Calculated properties

- CaSrGe (Pnma, No. 62), temperature: 900, doping: 20: r2SCAN's bands with HSE06's correction to the gap (with spin-orbit coupling) calculated CBM − VBM energy difference with spin-orbit interaction (negative for overlap) 0.85 eV
- In2NaRbTe4 (I422, No. 97), temperature: 300, doping: 20: r2SCAN's bands with HSE06's correction to the gap (with spin-orbit coupling) calculated CBM − VBM energy difference with spin-orbit interaction (negative for overlap) 1.52 eV
- RuP3 (P-1, No. 2), temperature: 900, doping: 20: r2SCAN's bands with HSE06's correction to the gap (with spin-orbit coupling) calculated CBM − VBM energy difference with spin-orbit interaction (negative for overlap) 1.96 eV
- NiRb2P2 (Cmcm, No. 63), temperature: 300, doping: 20: r2SCAN's bands with HSE06's correction to the gap (with spin-orbit coupling) calculated CBM − VBM energy difference with spin-orbit interaction (negative for overlap) 1.90 eV
- Cs2CuSb (Cmcm), temperature: 300, doping: 20: r2SCAN's bands with HSE06's correction to the gap (with spin-orbit coupling) calculated CBM − VBM energy difference with spin-orbit interaction (negative for overlap) 1.83 eV